formula  space group  case  method  result
(11-20)-oriented LuGaO3 surface  R3c  8.1 Å thick film  r²SCAN  ionisation energy 6.65 eV
ordered Al0.375In0.625N  Cm  -  GGA-PBE  V/N 13.8 Å^3/atom